Calculations on a (1 0 0)-oriented surface of W-Cr compound W2Cr in #139 (t_film = 7.6 Å) with DFT (PBEsol) yield a work function Φ of 4.31 eV.

Calculations on an Al_Pb center (site 2 of 2) in Pb2SeTe in #12 (on 1 of 18 sublattice sites) with r2SCAN meta-GGA (remark: doubtful: the cells may differ in a second way, such as a distortion that only some of them made, so their differences needn't come from the stated change) yield a lattice parameter a of 7.691 angstrom, a lattice parameter b of 13.66 angstrom, a lattice parameter c of 7.873 angstrom, a mean distance between the dopant and its 6 nearest neighbours of 2.944 angstrom and a ΔV_atom/V_atom of 0.326 %.